Within GGA-PBEsol, the (11-20) surface of RbLi2BiCl6 (space group R-3) (6.6-Å-thick slab) (remark: doubtful: the cells may differ in a second way, such as a distortion that only some of them made, so their differences needn't come from the stated change) is found to have a specific surface energy of 0.16 J m-2.
The (100) surface of KNa2CrO4 (space group I-42m) (11.5-Å-thick slab) was studied in HSE06 (remark: doubtful: it includes the strain energy of another functional's geometry), where its specific surface energy equals 0.43 J m-2.
Within r2SCAN+SOC, the (100) surface of Ca3Ag2F8 (space group P2/m) (13.3-Å-thick slab) (remark: doubtful: it includes the strain energy of another functional's geometry) is found to have a specific surface energy of 0.31 J m-2.
Within MACE-MPA-0 (machine-learned potential), the (10-10) surface of CaNi2Ga (space group P63/mmc) (10.6-Å-thick slab) is found to have a specific surface energy of 1.41 J m-2.
Within LDA, the (100) surface of BaIrPdIn2 (space group P4/nmm) (4.7 Å film) (remark: doubtful: it includes the strain energy of another functional's geometry) is found to have a specific surface energy of 0.90 J m-2.
The (100) surface of ZrCoSi3 (space group Cmmm) (3.8-Å-thick slab) was studied in r²SCAN, where its specific surface energy equals 1.82 J m-2.
The (100) surface of SrCu2SiS4 (space group I-42m) (15.3-Å-thick slab) was studied in N12 (remark: doubtful: it includes the strain energy of another functional's geometry), where its specific surface energy equals 0.34 J m-2.
The (110) surface of Ag2Cu7 (space group I4/mmm) (7.7-Å-thick slab) was studied in MACE-MPA-0 (machine-learned potential), where its specific surface energy equals 1.12 J m-2.
Within HSE06, the (11-20) surface of ZrNb2WN4 (space group P3m1) (4.5-Å-thick slab) (remark: doubtful: it includes the strain energy of another functional's geometry) is found to have a specific surface energy of 2.33 J m-2.
Within HSE06, the (100) surface of EuCuOSe (space group P4/nmm) (3.9-Å-thick slab) (remark: doubtful: it includes the strain energy of another functional's geometry) is found to have a specific surface energy of 0.64 J m-2.
The (001) surface of Ti5Ru6As (space group Immm) (6.4-Å-thick slab) was studied in HSE06 (remark: doubtful: it includes the strain energy of another functional's geometry), where its specific surface energy equals 3.08 J m-2.
Within GGA-PBEsol, the (101) surface of SrMnSb2 (space group P4/nmm) (4.1-Å-thick slab) (remark: not the ground state) is found to have a specific surface energy of 0.63 J m-2.
Within HSE06, the (11-20) surface of NaLi2LaP2 (space group P-3m1) (10.7-Å-thick slab) is found to have a specific surface energy of 0.93 J m-2.
The (11-20) surface of Li2HCl (space group R-3m) (15.0 Å film) was studied in r²SCAN, where its specific surface energy equals 0.30 J m-2.
The (010) surface of BaNiGe (space group Pnma) (4.2-Å-thick slab) was studied in HISS+SOC (remark: doubtful: it includes the strain energy of another functional's geometry), where its specific surface energy equals 1.03 J m-2.
The (001) surface of TiMnO4 (space group P2/c) (7.3 Å film) was studied in r2SCAN+rVV10 (remark: not the ground state), where its specific surface energy equals 1.79 J m-2.